Formula  Space group  System  Method  Remark  Result
low quartz (SiO2)  -  C_{Si}–V_{Si} complex, charge 0, C1 symmetry, local vibrational mode: the 2nd highest of 5, in a phonon gap  DFT (r2SCAN)  may depend on the cell's size and k-points  fraction of the mode's kinetic energy on one O atom 1.38 Å from the defect C atom 0.03; angle of the mode eigenvector to the crystallographic c axis at the defect's carbon atom 67 °
hydrogenated amorphous silicon carbonitride (SiCN:H) with 21% H (modelled as Si46N32C26H28)  -  one CO molecule, at one cell's lowest site, centred 2.35 Å from the nearest atom of the undisturbed glass, closest contact C to H 2.28 Å, at rest  r2SCAN+rVV10  the glass is a bond-switching model; for the intact gas, which may also react with the glass  highest harmonic vibrational wavenumber of the guest in the rigid glass 2150 cm^-1; guest harm. vib. freq. (2nd highest, glass fixed) 200 cm^-1; 3rd highest harmonic frequency of the guest (host atoms fixed) 150 cm^-1; harmonic vibrational frequency of the guest's 4th highest mode with the glass atoms frozen 120 cm^-1; harmonic vibrational frequency of the guest's 5th highest mode with the glass atoms frozen 100 cm^-1; harmonic vibrational frequency of the guest's 6th highest mode with the glass atoms frozen 80 cm^-1
diamond cubic Si  Fd-3m, no. 227  Fe_{i}–H_{i} complex, charge 0, spin 3/2, about Cs symmetry, nucleus: Si with 4 Si at 2.34 to 2.35 Å, 4.83 Å from the atom with the most spin  PBEsol on HSE06 geometries  -  local spin population from Voronoi analysis 0.038 electrons
production of NH2⁻ plus GaF2 by dissociative attachment of a free electron to vapor-phase GaF2(NH2)  -  -  CCSD(T)//ωB97X-D3(BJ)  not checked against measurements  thermodynamic threshold energy at 0 K 3.09 eV
interstitial molecular N2 in amorphous In-Ga-Zn-O with In:Ga:Zn of 1:1:4  -  averaged over sites adjacent to voids, E_F at the CBM, relative to N2 gas  hybrid DFT (HSE06)  a learned potential made the glass; not checked against measurements; without dispersion  formation energy in charge state 0 1.21 eV
a-InGaZnO4 (cooling rate 3 K/ps)  -  O atom (bonded to 1 In, 1 Ga and 2 Zn; to 1 In, 1 Ga and 1 Zn without the defect; 3.58 Å from the defect) at an O vacancy holding one H (charge -1; as H on metal; the missing O was bonded to 2 In, 1 Ga and 1 Zn; nearest metals Zn at 1.7 Å, Ga at 1.7 Å, In at 2.0 Å, In at 2.3 Å and Zn at 3.2 Å)  HSE06 on r2SCAN geometries  such values missed their lab check; a learned potential made the glass; it may ionize in a larger cell; metals trap two of the electrons, and in HSE06 such forms are almost never as stable as charge +1  oxygen-17 quadrupolar coupling C_Q -2.33 MHz
neutral H atom interacting with a neutral K atom in vacuum  -  lowest electronic state found, positive when K carries the partial positive charge  scalar-relativistic r2SCAN  -  μ at 1.2 Å separation 3.10 D; μ at 1.3 Å separation 3.77 D; μ at 1.4 Å separation 4.40 D; μ at 1.5 Å separation 4.96 D; μ at 1.6 Å separation 5.47 D; μ at 1.8 Å separation 6.35 D
cyclo[C(CH3)(SiCl)CHCHCHCH] adsorbed on Sc/Si-terminated ScSi(010) (axes c < a < b)  -  -  rev-vdW-DF2  this method missed its lab check; some starts fell apart, so it may be short-lived  formation energy w.r.t. CH4(g) + SiH4(g) + HCl(g) + H2(g) 5.21 eV
bare Cu(111) versus methylated amorphous SiO2 (a model of SiOCH), with 2.8 Si-CH3 and 1.4 OH per nm²  -  initial uptake of tricarbonyl(2,3-dimethylbutadiene)ruthenium after the inhibitor butanethiol (100 Pa; a full layer wherever it stays), precursor pressure at the surface 10 Pa  transition-state theory on r2SCAN+rVV10 (no better than guessing on published processes)  this method missed its lab check on sticking probabilities; first steps on ideal surfaces, not a film's selectivity; one patch of a glass that a learned potential made; the limits are for a further step that takes 1 s or no time; the slab may have a lower form; this approach missed its lab check on selectivity; uptake on Cu(111) is rough; uptake on SiOCH may be too low  lower bound on the uptake rate on Cu(111) relative to that on SiOCH at 250 °C, as log10 -39.8; upper end of the range of log10(rate on Cu(111) / rate on SiOCH) for uptake at 250 °C -38.1
gas-phase dissociation InCl2(OEt) → InCl(OEt) + Cl  -  -  B2GP-PLYP-D3(BJ)//ωB97X-D3(BJ)  not checked against measurements  bond cleavage energy at 0 K 3.65 eV
bare Ir(111) slab  -  O atom (bonded to Ru) of intact adsorbed RuO4, coverage 0.98 × 10¹⁴ cm⁻²  RPBE ΔSCF on r2SCAN+rVV10 geometries  not checked against measurements; at best metastable, as a reacted form is lower  O 1s core-level shift (CLS) from O bound to Ru in gas-phase RuO4 after conversion to the vacuum scale by adding the adsorbate-free surface's work function -4.59 eV
CH3Br adsorbed on Mo(110)  -  -  RPBE//rev-vdW-DF2  the same calculation in rev-vdW-DF2 missed its lab check on binding energies  harmonic free energy of adsorption at 10 Pa and 200 °C 0.87 eV; harmonic free energy of adsorption at 10 Pa and 300 °C 1.09 eV; harmonic free energy of adsorption at 10 Pa and 400 °C 1.31 eV
TaC  Fm-3m, no. 225  point defect V_{C} (q = 0), rich limits from the elemental reference phases or the onset of spontaneous vacancy formation, neglecting secondary compound phases  RPBE on r2SCAN geometries  not checked against measurements  E_f (Ta-rich) 0.00 eV; E_f (C-rich) 0.42 eV
the reaction CH3NC(CH3)NCH2* → CH3NC(CH3)NCH* + H* on Al/Co-terminated CoAl(110)  -  -  RPBE//rev-vdW-DF2  the top lies below the separated reactants or products  energy barrier for the surface reaction from the adsorbed initial state -0.05 eV; E_TS relative to the gas-phase reactant -1.27 eV
neutral H-loss channel leading to rearranged CF3CF2CHOH⁻ in gas-phase DEA to C2F5CH2OH  -  parent molecule: 2,2,3,3,3-pentafluoro-1-propanol  ωB97M-V//ωB97X-D3(BJ)  not checked against measurements  thermodynamic threshold energy at 0 K 0.44 eV
F-covered bixbyite In2O3(111) with 3.4 F atoms per nm²  -  ligand transfer F* + Si(CH3)4 → CH3* + SiF(CH3)3, which hands CH3 to a top In atom (originally bonded to 3 O and 3 F), in-plane supercell area: 1.78 nm2  r2SCAN+rVV10  not checked against measurements  E_ads before reaction (negative = bound) -0.39 eV; reaction energy from the separated reactants to the separated products 0.39 eV; energy of reaction from the isolated reactants to the adsorbed products, without desorption -0.30 eV; energy change on desorption of the gaseous product 0.69 eV
clean Ge(001)-2×1  -  reaction BH3(g) → BH2* + H* (dissociative adsorption; BH2 goes to the B atom and H to the Ge atom) at the two atoms of one dimer (bare Ge and bare B), 2.56 nm² cell  r2SCAN+rVV10  this method missed its lab check on barriers; a higher saddle may lie on the way; a lower path may exist; the saddle covers only a later part of the step  surface reaction barrier from the adsorbed reactant, E_act 0.56 eV; apparent barrier referenced to separated reactants -1.49 eV; E_a,rev 0.13 eV
a-In–Ga–Zn–O with cation ratio In:Ga:Zn = 2:1:1  -  Zn atom (bonded to 5 O at 1.98 to 2.26 Å), undefected host, quenched structure no. 4  DFT (r2SCAN)  such values missed their lab check; a learned potential made the glass  ⁶⁷Zn quadrupole coupling C_Q (eQV_zz/h) -13.8 MHz; electric-field-gradient (EFG) asymmetry η 0.58
gas-phase ion-pair formation e⁻ + AlH2(NHMe) → AlH(NHMe)⁺ + H⁻ + e⁻  -  -  PBE0-D3(BJ)//ωB97X-D3(BJ)  not checked against measurements  thermodynamic threshold energy at 0 K 9.70 eV
gas-phase reaction SnH3Cl → SnH2 + HCl  -  -  transition-state theory on PBE0-D3(BJ)  not checked against measurements  log10 k_uni (s⁻¹) in the high-pressure limit at 200 °C -7.0; log10 k_uni (s⁻¹) in the high-pressure limit at 300 °C -3.3; log10 k_uni (s⁻¹) in the high-pressure limit at 400 °C -0.7
carbon at the coincidence-lattice interface of ruthenium (0001) with the titanium-terminated (111) face of TiN  -  one solute per 1.01 nm² of interface, lattice-matched at 16:13 surface cells with a 13.9° twist, mismatch strain of 0.3% and 0.3% taken up by TiN  DFT (r2SCAN)  this method missed its lab check; an idealized interface, with no sites tried inside the TiN; the conductor would break within itself first  change in Griffith work of interfacial separation per solute atom (Rice-Wang, negative if embrittling), solute on the ruthenium fracture surface 0.27 eV; segregation-induced change in ideal work of fracture per unit area, solute ending up on the Ru fracture surface 0.04 J/m²
TiSi2  Fddd  F migration by the interstitial mechanism  PBEsol on rescaled r2SCAN geometries  not checked against measurements  migration barrier for 3D diffusion without ZPE correction 0.53 eV; 3D diffusion barrier with r2SCAN zero-point correction 0.53 eV
antipolar orthorhombic (Pbca) ZrO2 doped with 3.12 cat.% Sr, charge-compensated by oxygen vacancies on 1.56% of the O sites  -  ε_xx = ε_yy = -3% referred to the polar phase's (111) plane, this phase's own lowest-energy orientation, one SQS realization, Zr31SrO63  DFT (PBEsol)  not checked against measurements  film energy relative to the polar orthorhombic phase (Pca2_1) film -23.3 meV per formula unit
third intermediate in the aqueous cleavage of the Ti-O bond of Ti(OH)3-OTi(OH)3 (a cluster model of TiO2) by H2PO4⁻  -  3 further explicit waters, etchant at 1 mol/L, a path on which the metal first binds the new group; at this point: with the bond whole and a new group other than water on the metal  B3LYP-D4/C-PCM  -  Ti(central)–O(leaving) bond length 2.244 Å
Cu(111)/bcc Ta(110) CSL heterointerface containing Si  -  0.78 nm² of interface per solute atom, supercell with 14:10 surface cells, rotation angle 10.2°, in-plane strains in Ta of 3.1% and -2.7%  DFT (r2SCAN)  this method missed its lab check; an idealized interface, with no sites tried inside the Ta; the conductor would break within itself first  change in Griffith work of interfacial separation per solute atom (Rice-Wang, negative if embrittling), solute on the tantalum fracture surface 0.00 eV; segregation-induced change in ideal work of fracture per unit area, solute ending up on the Ta fracture surface 0.00 J/m²
gaseous Cr(CO)5  -  name: pentacarbonylchromium  binary-encounter-Bethe (BEB) theory on Hartree-Fock orbitals with an ωB97M-V threshold  not checked against measurements; its ionization threshold is unsure; Hartree-Fock's electronic state may differ from DFT's  total electron-impact ionization cross section Q_ion(50 eV) 13.4 Å²; total electron-impact ionization cross section Q_ion(70 eV) 15.3 Å²; total electron-impact ionization cross section Q_ion(100 eV) 16.0 Å²; total electron-impact ionization cross section Q_ion(200 eV) 14.1 Å²; total electron-impact ionization cross section Q_ion(500 eV) 9.01 Å²; total electron-impact ionization cross section Q_ion(1000 eV) 5.66 Å²
bare Cu(111) slab  -  surface Cu atom (bonded to 9 Cu, and to O of the adsorbate; level with the adsorbate-free surface's top heavy atom; one of 6 alike) beside reacted HO2 (split into OH (on Cu) and O (on Cu)), coverage 1.14 × 10¹⁴ cm⁻²  r2SCAN on r2SCAN+rVV10 geometries  other products may be lower  ground-state partial charge on Cu from Bader analysis 0.20 e; Bader charge of Cu with the core hole (hole charge included) 0.69 e; spread of initial-state Cu 2p3/2 binding-energy shifts over like sites (maximum minus minimum) 0.38 eV
gas-phase dissociation TiCpH⁻ → TiH⁻ + Cp  -  -  ωB97M-V//ωB97X-D3(BJ)  not checked against measurements; a ground state's spin is unsure; more diffuse functions might bind the anion more  ΔE_diss(0 K) 3.87 eV
Zn in place of one Al atom 2.8 Å below the Al-terminated RuAl(100) surface  -  -  rev-vdW-DF2  this method missed its lab check on pure metals  substitutional formation energy E_form (Zn supplied by solid zinc, Al removed to solid aluminum) 1.53 eV; ΔE_seg (this site minus the equivalent site at 5.8 Å depth) -0.17 eV
neutral In atom interacting with a neutral Tl atom in vacuum  -  lowest state identified, spin-unrestricted SCF  scalar-relativistic r2SCAN  -  ⟨S^2⟩ at 2.6 Å separation 2.01
α-Al2O3  R-3c  H on O's site, with the pure elements as reservoirs  rev-vdW-DF2 with HSE06 band edges  not checked against measurements  formation energy (E_F = E_g/2) 5.48 eV; q minimizing the formation energy E_f(q) at E_F = E_g/2 above the VBM 1 e
Pt(111) (clean surface)  -  butanal adsorbed, 1.07 nm² periodic slab model  RPBE//r2SCAN+rVV10  not checked against measurements; its electronic state is in doubt  molecular E_ads, negative for exothermic adsorption 0.65 eV